Simulation summary

DFT-r2SCAN run on Ba3As2S8 in C2/c finished: atomic volume = 27.6 Å³ per atom
DFT-r2SCAN run on BaPt2O4 in I41/a finished: magnetization M = 0.00 Bohr magnetons per atom
DFT-r2SCAN run on RbAg2F7 in C2/c finished: relative mass loss Δm/m0 for the first F2 release step = 2.2 %
DFT-r2SCAN run on PaPt2In in P63/mmc finished: incompressibility = 166 GPa, shear modulus μ = 49 GPa, elastic modulus = 135 GPa